formula; case; method; remark; result
tetragonal (P42/nmc) ZrO2 with La on 6.25% of the cation sites and compensating vacancies on 1.56% of the O sites; clamped to the polar phase's (111) plane at -1% biaxial strain, in its own lowest orientation, one quasi-random Zr30La2O63 cell; PBEsol; not checked against measurements; calculated E_g (counting any defect levels) 3.86 eV
rock salt AlN with Ga on 8.33% of the cation sites and Gd on 8.33% of the cation sites; stress-free, one quasi-random Al40Ga4Gd4N48 cell; PBEsol; not checked against measurements; a-axis length 4.168 Å